Relaxed structures from a DFT study of Co on Ga's site in Ga3AlAs4 (P-43m)

They can include metastable forms and reference structures, such as a clean host or a free molecule. Learned potentials proposed many of the starting structures, and made any amorphous part.

A periodic cell (Al6As24CoGa17, charge -1, net moment 3 μB), relaxed in DD-RSH-CAM:
48
Lattice="-5.6712 -5.6712 5.6712 -5.6712 5.6712 5.6712 -5.6712 0 -11.3425" pbc="T T T"
Ga -8.5 -0.007 -8.474
As -9.934 -1.42 -7.069
As -7.082 1.402 -7.078
Ga -8.509 -2.87 -5.669
Al -5.701 -0.009 -5.667
Ga -8.501 2.801 -5.675
As -9.928 -4.267 -4.262
As -9.934 1.407 -4.25
As -4.251 1.405 -4.271
As -7.097 -1.426 -4.245
Co -11.341 -2.832 -2.834
Ga -5.683 -2.835 -2.822
Ga -8.512 -0.003 -2.81
Ga -2.834 0.004 -2.836
Ga -11.34 2.839 -2.835
As -7.101 -4.263 -1.41
As -15.583 -1.425 -1.426
As -9.926 -1.403 -1.403
As -4.256 -1.41 -1.409
As -12.745 1.407 -1.421
As -7.071 1.424 -1.414
As -9.925 4.265 -1.409
Ga -8.511 -2.807 -0.003
Al -16.98 -0.008 -0.002
Al -11.317 0.003 0
Al -5.666 0.01 0.007
Ga -8.506 2.837 -0.003
As -12.747 -1.421 1.399
As -7.073 -1.409 1.423
As -1.412 -1.407 1.41
As -9.927 1.429 1.429
As -4.236 1.41 1.411
As -7.082 4.262 1.41
Ga -11.335 -2.837 2.819
Ga -14.182 -0.005 2.802
Ga -8.504 0.005 2.836
Ga -5.655 2.837 2.822
Ga -5.674 -2.836 2.853
As -9.937 -1.408 4.248
As -7.081 1.43 4.243
As -7.086 -4.268 4.269
Ga -8.498 -2.807 5.671
Al -11.344 0.01 5.666
Al -5.694 0.003 5.673
Ga -8.503 2.836 5.673
As -7.084 -1.405 7.075
As -9.938 1.424 7.086
Ga -8.496 -0.003 8.48

A periodic cell (Al6As24CoGa17, charge -2, net moment 2 μB), relaxed in DD-RSH-CAM with forces of up to 0.12 eV/Å left:
48
Lattice="-5.6712 -5.6712 5.6712 -5.6712 5.6712 5.6712 -5.6712 0 -11.3425" pbc="T T T"
As -7.076 -1.386 -9.927
Ga -8.496 0.009 -8.448
As -9.938 -1.419 -7.064
As -7.078 1.423 -7.075
Ga -8.508 -2.886 -5.671
Al -5.725 0.005 -5.662
Ga -8.501 2.784 -5.673
As -9.929 -4.247 -4.267
As -12.677 -1.462 -4.203
As -7.107 -1.426 -4.239
As -9.938 1.405 -4.243
Co -11.339 -2.955 -2.838
Ga -5.694 -2.834 -2.82
Ga -8.548 -0.031 -2.78
Ga -2.834 0.014 -2.835
Ga -11.34 2.834 -2.835
As -10.001 -1.461 -1.469
As -7.113 -4.257 -1.404
As -15.573 -1.425 -1.431
As -4.26 -1.404 -1.407
As -12.741 1.405 -1.428
As -7.08 1.428 -1.418
As -9.934 4.286 -1.414
Ga -8.544 -2.762 -0.034
Al -16.956 0.005 -0.006
Al -11.296 -0.018 -0.029
Al -5.671 0.023 0.011
Ga -8.516 2.85 -0.01
As -9.916 -4.258 1.394
As -12.743 -1.42 1.392
As -7.079 -1.406 1.424
As -9.936 1.433 1.423
As -4.226 1.415 1.405
As -7.079 4.267 1.408
Ga -11.336 -2.834 2.815
Ga -14.185 0.009 2.776
Ga -8.505 0.02 2.837
Ga -5.644 2.838 2.821
Ga -5.674 -2.834 2.857
As -7.072 1.434 4.249
As -7.093 -4.259 4.278
As -9.933 -1.406 4.25
Ga -8.466 -2.762 5.704
Al -11.341 0.023 5.663
Al -5.713 -0.017 5.701
Ga -8.495 2.85 5.68
As -9.928 1.428 7.09
Ga -8.46 -0.032 8.449

A periodic cell (Al6As24CoGa17, charge -2, net moment 2 μB), relaxed in DD-RSH-CAM:
48
Lattice="-5.6712 -5.6712 5.6712 -5.6712 5.6712 5.6712 -5.6712 0 -11.3425" pbc="T T T"
As -7.078 -1.406 -9.929
Ga -8.503 0.001 -8.476
As -9.925 -1.425 -7.063
As -7.084 1.398 -7.071
As -9.916 4.241 -7.092
Ga -8.502 -2.892 -5.668
Al -5.693 -0.004 -5.661
Ga -8.509 2.778 -5.674
As -9.93 -4.271 -4.266
As -4.248 1.406 -4.269
As -7.091 -1.432 -4.249
As -9.941 1.395 -4.245
Co -11.342 -2.836 -2.833
Ga -5.685 -2.83 -2.814
Ga -8.502 -0.004 -2.805
Ga -2.835 -0.009 -2.835
Ga -11.341 2.82 -2.834
As -7.101 -4.265 -1.404
As -9.923 -1.402 -1.397
As -4.262 -1.399 -1.402
As -12.742 1.395 -1.422
As -7.067 1.433 -1.416
As -9.93 4.266 -1.414
Ga -8.51 -2.797 -0.001
Al -16.987 -0.003 -0.008
Al -11.309 0.006 0.01
Al -5.674 0.002 0.01
Ga -8.511 2.85 -0.005
As -12.755 -1.425 1.389
As -7.072 -1.408 1.433
As -9.927 1.434 1.433
As -4.235 1.406 1.403
As -7.08 4.271 1.407
Ga -11.337 -2.826 2.808
Ga -14.177 0.002 2.803
Ga -8.505 -0.004 2.837
Ga -5.651 2.843 2.813
Ga -5.671 -2.828 2.861
As -9.943 -1.407 4.243
As -7.079 1.435 4.237
As -7.088 -4.267 4.267
Ga -8.498 -2.798 5.669
Al -11.339 0.002 5.666
Al -5.699 0.006 5.661
Ga -8.497 2.851 5.674
As -7.085 -1.402 7.067
As -9.94 1.432 7.085
Ga -8.505 -0.004 8.475

A periodic cell (Al6As24CoGa17, charge -4), relaxed in DD-RSH-CAM with forces of up to 0.10 eV/Å left:
48
Lattice="-5.6712 -5.6712 5.6712 -5.6712 5.6712 5.6712 -5.6712 0 -11.3425" pbc="T T T"
As -7.072 -1.39 -9.927
Ga -8.493 0.032 -8.454
As -9.929 -1.427 -7.072
As -7.06 1.449 -7.083
Ga -8.516 -2.929 -5.68
Al -5.728 0.013 -5.661
Ga -8.522 2.738 -5.685
As -9.97 -4.234 -4.28
As -7.112 -1.438 -4.257
As -4.254 1.401 -4.277
As -12.687 -1.483 -4.214
As -9.948 1.387 -4.246
Co -11.342 -2.94 -2.854
Ga -5.706 -2.836 -2.832
Ga -8.547 -0.044 -2.779
Ga -2.847 -0.027 -2.844
Ga -11.353 2.793 -2.845
As -10.019 -1.483 -1.475
As -7.127 -4.27 -1.411
As -4.278 -1.404 -1.407
As -12.759 1.389 -1.437
As -7.089 1.421 -1.429
As -9.963 4.283 -1.431
Ga -8.558 -2.766 -0.036
Al -16.98 0.008 -0.029
Al -11.311 -0.033 -0.028
Al -5.686 -0.005 0.006
Ga -8.538 2.862 -0.028
As -12.781 -1.428 1.381
As -7.091 -1.41 1.422
As -9.951 1.415 1.405
As -4.235 1.4 1.389
As -7.091 4.264 1.397
Ga -11.355 -2.818 2.795
Ga -14.21 0.025 2.767
Ga -8.521 -0.012 2.829
Ga -5.655 2.83 2.812
Ga -5.677 -2.822 2.853
As -9.953 -1.41 4.241
As -7.08 1.415 4.246
As -4.251 4.231 4.236
As -7.103 -4.269 4.259
Ga -8.476 -2.768 5.688
Al -11.356 -0.004 5.651
Al -5.723 -0.03 5.685
Ga -8.495 2.86 5.678
As -9.939 1.419 7.08
Ga -8.484 -0.041 8.434

A periodic cell (Al6As24CoGa17, charge -4, net moment 2 μB), relaxed in DD-RSH-CAM:
48
Lattice="-5.6712 -5.6712 5.6712 -5.6712 5.6712 5.6712 -5.6712 0 -11.3425" pbc="T T T"
Ga -8.513 -0.006 -8.484
As -9.937 -1.433 -7.07
As -7.095 1.395 -7.075
Ga -8.509 -2.903 -5.683
Al -5.704 -0.011 -5.666
Ga -8.528 2.766 -5.679
As -9.945 -4.272 -4.281
As -7.101 -1.442 -4.261
As -4.262 1.402 -4.277
As -9.956 1.38 -4.247
Co -11.355 -2.857 -2.843
Ga -5.693 -2.84 -2.824
Ga -8.516 -0.025 -2.808
Ga -2.848 -0.014 -2.845
Ga -11.353 2.807 -2.844
As -9.942 -1.424 -1.407
As -4.278 -1.399 -1.407
As -12.751 1.381 -1.437
As -7.084 1.426 -1.423
As -9.948 4.264 -1.423
Ga -8.518 -2.806 -0.007
Al -11.323 -0.011 -0.005
Al -5.688 0.002 0.001
Ga -8.526 2.848 -0.014
As -12.771 -1.432 1.378
As -7.08 -1.412 1.424
As -1.415 -1.41 1.406
As -9.943 1.422 1.416
As -4.247 1.398 1.396
As -7.09 4.271 1.395
Ga -11.354 -2.832 2.801
Ga -5.679 -2.836 2.849
Ga -14.192 -0.004 2.792
Ga -8.517 -0.007 2.829
Ga -5.667 2.833 2.805
As -9.959 -1.412 4.235
As -7.085 1.423 4.235
As -4.26 4.231 4.245
As -7.1 -4.272 4.256
As -12.785 1.397 4.256
Ga -8.513 -2.807 5.657
Al -11.351 0 5.655
Al -5.708 -0.01 5.658
Ga -8.507 2.847 5.663
As -7.09 -1.424 7.058
As -9.948 1.424 7.073
Ga -8.514 -0.023 8.459
Al -11.331 -0.01 11.321

A periodic cell (Al6As24CoGa17, charge -3, net moment 1 μB), relaxed in DD-RSH-CAM with forces of up to 0.11 eV/Å left:
48
Lattice="-5.6712 -5.6712 5.6712 -5.6712 5.6712 5.6712 -5.6712 0 -11.3425" pbc="T T T"
As -7.083 -1.395 -9.916
Ga -8.485 0.03 -8.44
As -9.928 -1.418 -7.061
As -7.037 1.451 -7.103
Ga -8.509 -2.896 -5.667
Al -5.725 0.013 -5.67
Ga -8.492 2.753 -5.689
As -9.918 -4.293 -4.297
As -12.7 -1.45 -4.213
As -7.108 -1.421 -4.242
As -9.931 1.401 -4.241
Co -11.267 -2.91 -2.882
Ga -5.697 -2.819 -2.816
Ga -8.544 -0.027 -2.768
Ga -2.834 -0.001 -2.834
Ga -11.335 2.816 -2.838
As -7.113 -4.259 -1.405
As -9.998 -1.44 -1.429
As -4.268 -1.392 -1.396
As -12.75 1.409 -1.431
As -7.084 1.437 -1.419
As -9.935 4.279 -1.417
Ga -8.54 -2.761 -0.025
Al -16.981 -0.015 -0.019
Al -11.314 -0.004 -0.009
Al -5.682 0.015 0.013
Ga -8.526 2.853 -0.002
As -9.913 -4.267 1.392
As -12.746 -1.44 1.396
As -7.079 -1.403 1.433
As -9.95 1.432 1.432
As -4.229 1.404 1.399
As -7.08 4.273 1.404
Ga -11.327 -2.832 2.812
Ga -14.177 0.002 2.783
Ga -8.509 0.009 2.84
Ga -5.647 2.836 2.812
Ga -5.672 -2.82 2.864
As -4.242 4.232 4.24
As -7.093 -4.26 4.278
As -9.939 -1.4 4.252
As -7.07 1.428 4.25
Ga -8.474 -2.76 5.702
Al -11.341 0.017 5.667
Al -5.716 -0.014 5.698
Ga -8.495 2.857 5.679
As -9.932 1.436 7.096
Ga -8.481 -0.029 8.453

A periodic cell (Al6As24CoGa17, charge -3, net moment 1 μB), relaxed in DD-RSH-CAM:
48
Lattice="-5.6712 -5.6712 5.6712 -5.6712 5.6712 5.6712 -5.6712 0 -11.3425" pbc="T T T"
As -7.08 -1.402 -9.929
Ga -8.498 -0.004 -8.47
As -9.931 -1.424 -7.067
As -7.081 1.404 -7.071
As -9.918 4.245 -7.091
Ga -8.497 -2.874 -5.674
Al -5.695 -0.006 -5.667
Ga -8.508 2.793 -5.674
As -9.925 -4.264 -4.273
As -4.254 1.411 -4.269
As -7.086 -1.428 -4.249
As -9.935 1.395 -4.241
Co -11.337 -2.842 -2.838
Ga -5.682 -2.837 -2.814
Ga -8.509 -0.018 -2.804
Ga -2.837 0.006 -2.834
Ga -11.338 2.831 -2.838
As -9.927 -1.413 -1.396
As -4.265 -1.4 -1.4
As -12.743 1.395 -1.432
As -7.075 1.432 -1.416
As -9.93 4.271 -1.414
Ga -8.505 -2.807 0.002
Al -16.986 -0.005 -0.004
Al -11.319 -0.002 -0.005
Al -5.675 0.018 0.009
Ga -8.512 2.845 -0.003
As -12.752 -1.422 1.392
As -7.07 -1.407 1.43
As -9.936 1.43 1.425
As -4.237 1.405 1.412
As -7.081 4.272 1.406
Ga -11.337 -2.831 2.817
Ga -14.18 -0.002 2.799
Ga -8.505 0.014 2.839
Ga -5.655 2.838 2.814
Ga -5.674 -2.836 2.856
As -9.942 -1.406 4.246
As -7.07 1.432 4.247
As -7.089 -4.263 4.271
As -12.77 1.405 4.267
Ga -8.504 -2.808 5.67
Al -11.34 0.014 5.668
Al -5.689 -0.003 5.674
Ga -8.498 2.845 5.671
As -7.081 -1.413 7.066
As -9.936 1.433 7.086
Ga -8.499 -0.017 8.472

A periodic cell (Al6As24CoGa17, net moment 4 μB), relaxed in DD-RSH-CAM:
48
Lattice="-5.6712 -5.6712 5.6712 -5.6712 5.6712 5.6712 -5.6712 0 -11.3425" pbc="T T T"
Ga -8.508 -0.025 -8.492
As -7.105 1.386 -7.09
Ga -8.515 -2.848 -5.66
Al -11.337 0.004 -5.659
Al -5.687 -0.008 -5.677
Ga -8.495 2.822 -5.682
As -9.912 -4.28 -4.25
As -9.923 1.424 -4.258
As -4.259 1.404 -4.263
As -7.09 -1.421 -4.247
Co -11.34 -2.834 -2.832
Ga -5.675 -2.835 -2.832
Ga -8.486 0.026 -2.829
Ga -2.833 -0.006 -2.835
Ga -11.34 2.835 -2.835
As -9.894 -1.376 -1.411
As -4.26 -1.41 -1.412
As -12.757 1.426 -1.41
As -7.062 1.43 -1.414
As -9.929 4.256 -1.41
Ga -8.508 -2.848 -0.011
Al -16.994 -0.008 0.008
Al -11.342 0.006 -0.01
Al -5.666 0.009 0.004
Ga -8.503 2.837 -0.002
As -12.738 -1.422 1.404
As -7.09 -1.407 1.408
As -9.927 1.42 1.415
As -4.249 1.404 1.425
As -7.077 4.262 1.412
Ga -11.323 -2.835 2.829
Ga -5.687 -2.835 2.839
Ga -14.174 -0.023 2.817
Ga -8.505 0.003 2.835
Ga -5.664 2.837 2.831
As -12.76 1.403 4.246
As -7.078 -4.266 4.264
As -9.92 -1.407 4.262
As -4.272 -1.422 4.268
As -7.079 1.418 4.257
Ga -8.502 -2.846 5.68
Al -11.345 0.008 5.667
Ga -8.505 2.836 5.671
As -7.116 -1.38 7.085
As -9.945 1.43 7.085
As -7.08 4.254 7.081
Ga -8.521 0.026 8.502
As -9.92 -1.421 9.92

A periodic cell (Al6As24CoGa17, charge +2, net moment 2 μB), relaxed in DD-RSH-CAM with forces of up to 0.10 eV/Å left:
48
Lattice="-5.6712 -5.6712 5.6712 -5.6712 5.6712 5.6712 -5.6712 0 -11.3425" pbc="T T T"
As -7.074 -1.385 -9.923
Ga -8.502 0.004 -8.509
As -9.917 -1.417 -7.079
As -7.127 1.458 -7.058
Al -11.327 -5.649 -5.654
Ga -8.471 -2.866 -5.694
Al -11.319 -0.018 -5.662
Al -5.656 0.02 -5.687
Ga -8.541 2.825 -5.649
As -9.896 -4.204 -4.265
As -7.071 -1.405 -4.278
As -9.945 1.419 -4.237
As -4.249 1.414 -4.248
Ga -8.497 -0.018 -2.864
Co -11.338 -2.842 -2.835
Ga -14.191 -0.01 -2.817
Ga -2.824 -0.017 -2.833
Ga -11.34 2.848 -2.834
Ga -5.664 2.816 -2.835
As -9.888 -1.392 -1.367
As -4.249 -1.413 -1.414
As -12.736 1.419 -1.438
As -7.089 1.408 -1.421
As -9.925 4.287 -1.427
Ga -8.483 -2.872 0.013
Al -11.364 -0.01 0
Al -5.67 -0.012 -0.006
Ga -8.514 2.83 -0.021
As -12.755 -1.421 1.417
As -7.084 -1.4 1.416
As -9.922 1.415 1.402
As -4.269 1.409 1.414
As -7.083 4.251 1.415
Ga -5.671 -2.844 2.831
Ga -14.174 0.005 2.813
Ga -8.51 -0.008 2.836
Ga -11.331 2.827 2.835
Ga -5.678 2.816 2.837
As -12.747 1.414 4.248
As -7.073 -4.25 4.257
As -9.934 -1.405 4.259
As -7.09 1.406 4.274
As -4.276 4.264 4.266
Ga -8.524 -2.872 5.656
Al -11.346 -0.005 5.676
Ga -8.495 2.832 5.689
As -7.14 -1.398 7.061
As -9.926 1.418 7.09

A periodic cell (Al6As24CoGa17, charge +2), relaxed in DD-RSH-CAM:
48
Lattice="-5.6712 -5.6712 5.6712 -5.6712 5.6712 5.6712 -5.6712 0 -11.3425" pbc="T T T"
As -7.137 1.386 -7.046
Ga -8.476 -2.811 -5.693
Al -11.323 0.005 -5.681
Al -5.625 0.008 -5.666
Ga -8.535 2.857 -5.65
As -9.88 -4.274 -4.287
As -7.072 -1.408 -4.265
As -9.94 1.405 -4.243
Ga -8.484 0.007 -2.858
Co -11.343 -2.84 -2.834
Ga -14.194 0.005 -2.816
Ga -2.831 -0.007 -2.836
Ga -5.662 2.829 -2.824
Ga -11.338 2.854 -2.833
As -9.885 -1.402 -1.38
As -4.249 -1.407 -1.416
As -12.743 1.409 -1.427
As -7.083 1.414 -1.413
As -9.917 4.256 -1.408
Ga -8.477 -2.865 0.019
Al -11.361 0.006 0.009
Al -5.67 -0.004 -0.009
Al -0.04 0.009 -0.001
Ga -8.496 2.829 0.001
As -9.919 -4.247 1.424
As -12.75 -1.423 1.418
As -7.076 -1.397 1.415
As -9.915 1.412 1.411
As -4.273 1.422 1.415
As -7.087 4.262 1.417
Ga -5.669 -2.841 2.82
Ga -8.505 -0.005 2.834
Ga -2.846 -0.005 2.798
Ga -11.326 2.832 2.836
Ga -5.69 2.834 2.836
Ga -14.164 -0.006 2.867
As -7.083 -4.245 4.247
As -9.933 -1.397 4.254
As -4.259 -1.419 4.258
As -12.737 1.417 4.257
As -7.094 1.41 4.262
As -4.269 4.262 4.267
Ga -8.529 -2.864 5.647
Al -11.342 -0.007 5.68
Ga -8.513 2.827 5.669
As -7.126 -1.404 7.053
As -9.927 1.411 7.081
As -7.091 4.253 7.082

A periodic cell (Al6As24CoGa17, charge +1, net moment 3 μB), relaxed in DD-RSH-CAM:
48
Lattice="-5.6712 -5.6712 5.6712 -5.6712 5.6712 5.6712 -5.6712 0 -11.3425" pbc="T T T"
As -7.076 -1.399 -9.927
Ga -8.5 0.001 -8.506
As -9.932 -1.416 -7.08
As -7.13 1.423 -7.036
Al -11.333 -5.659 -5.664
Ga -8.476 -2.849 -5.695
Al -5.661 0.006 -5.67
Ga -8.534 2.835 -5.641
As -9.887 -4.231 -4.273
As -7.082 -1.415 -4.266
As -4.255 1.409 -4.251
As -9.946 1.413 -4.244
Ga -8.506 -0.012 -2.859
Co -11.354 -2.86 -2.834
Ga -5.668 -2.834 -2.826
Ga -14.174 -0.006 -2.831
Ga -2.826 -0.004 -2.828
Ga -11.341 2.845 -2.836
Ga -5.666 2.828 -2.836
As -9.898 -1.401 -1.376
As -4.249 -1.413 -1.41
As -12.74 1.417 -1.432
As -7.088 1.406 -1.42
As -9.927 4.27 -1.416
Ga -8.488 -2.865 0.015
Al -11.358 -0.004 0
Al -5.663 0 -0.003
Ga -8.512 2.828 -0.012
As -12.752 -1.421 1.416
As -7.082 -1.401 1.416
As -9.935 1.419 1.41
As -4.255 1.414 1.415
As -7.087 4.257 1.41
Ga -5.662 -2.842 2.832
Ga -14.178 -0.002 2.826
Ga -8.511 0.004 2.831
Ga -5.671 2.835 2.831
As -7.07 -4.251 4.262
As -9.934 -1.404 4.252
As -12.754 1.407 4.252
As -7.081 1.415 4.252
Ga -8.517 -2.841 5.653
Al -11.344 -0.002 5.673
Al -5.669 -0.001 5.668
Ga -8.498 2.831 5.676
As -7.102 -1.401 7.066
As -9.923 1.41 7.087
As -9.93 -1.41 9.926

A periodic cell (Al6As24CoGa17, charge +1, net moment 5 μB), relaxed in DD-RSH-CAM:
48
Lattice="-5.6712 -5.6712 5.6712 -5.6712 5.6712 5.6712 -5.6712 0 -11.3425" pbc="T T T"
Ga -8.525 -0.044 -8.485
As -7.112 1.368 -7.085
Al -11.34 0.004 -5.66
Al -5.646 -0.005 -5.677
Ga -8.507 2.824 -5.693
Ga -8.503 -2.851 -5.649
As -7.08 -1.4 -4.254
As -9.923 1.425 -4.254
As -9.914 -4.289 -4.249
Co -11.342 -2.837 -2.826
Ga -8.488 0.02 -2.825
Ga -2.832 0.004 -2.836
Ga -11.341 2.838 -2.837
As -9.896 -1.378 -1.408
As -4.258 -1.397 -1.418
As -12.756 1.426 -1.414
As -7.067 1.44 -1.405
As -9.914 4.255 -1.42
Ga -8.499 -2.838 -0.017
Al -11.338 0.008 -0.007
Al -5.675 -0.005 0.004
Al -0.012 -0.002 0.007
Ga -8.504 2.838 0.006
As -9.914 -4.249 1.407
As -12.727 -1.437 1.397
As -7.092 -1.402 1.416
As -1.42 -1.416 1.415
As -9.923 1.418 1.411
As -4.256 1.409 1.428
As -7.076 4.272 1.42
Ga -11.315 -2.849 2.836
Ga -5.693 -2.849 2.832
Ga -14.161 -0.035 2.803
Ga -8.504 0.009 2.836
Ga -11.33 2.829 2.836
Ga -5.68 2.826 2.834
As -12.753 1.41 4.24
As -7.092 -4.249 4.264
As -9.918 -1.4 4.255
As -4.283 -1.44 4.276
As -7.083 1.415 4.263
Ga -8.51 -2.838 5.683
Al -11.339 -0.003 5.665
Ga -8.506 2.835 5.663
As -7.115 -1.383 7.085
As -9.939 1.436 7.078
Ga -8.52 0.019 8.499
As -9.934 -1.404 9.924

A periodic cell (Al6As24CoGa17, charge +1, net moment 1 μB), relaxed in DD-RSH-CAM:
48
Lattice="-5.6712 -5.6712 5.6712 -5.6712 5.6712 5.6712 -5.6712 0 -11.3425" pbc="T T T"
As -9.928 -1.421 -7.082
As -7.139 1.414 -7.032
Ga -8.499 -2.855 -5.686
Al -11.318 -0.001 -5.667
Al -5.636 0.001 -5.681
Ga -8.52 2.868 -5.649
As -9.921 -4.234 -4.251
As -7.088 -1.419 -4.279
As -12.744 4.266 -4.268
As -9.937 1.421 -4.246
As -4.239 1.397 -4.244
Ga -8.497 -0.003 -2.87
Co -11.326 -2.837 -2.837
Ga -5.671 -2.826 -2.835
Ga -2.818 -0.023 -2.833
Ga -5.66 2.817 -2.841
Ga -11.345 2.852 -2.832
As -9.91 -1.369 -1.355
As -4.258 -1.415 -1.414
As -12.749 1.423 -1.428
As -7.089 1.404 -1.417
As -9.91 4.263 -1.428
Ga -8.499 -2.879 -0.007
Al -16.984 0.013 0.006
Al -11.367 0.024 0.015
Al -5.676 -0.013 -0.009
Ga -8.502 2.836 -0.006
As -12.74 -1.42 1.427
As -7.098 -1.408 1.409
As -9.924 1.425 1.417
As -4.275 1.393 1.406
As -7.066 4.244 1.413
Ga -5.682 -2.836 2.828
Ga -14.176 0.009 2.807
Ga -8.515 -0.004 2.836
Ga -2.822 0.001 2.815
Ga -5.658 2.825 2.837
As -12.743 1.404 4.245
As -7.074 -4.265 4.259
As -9.926 -1.42 4.263
As -7.086 1.405 4.262
As -4.264 4.252 4.257
Ga -8.506 -2.874 5.672
Al -11.339 0.001 5.673
Ga -8.503 2.839 5.672
As -7.136 -1.384 7.08
As -9.932 1.426 7.083
Ga -8.529 0.021 8.526
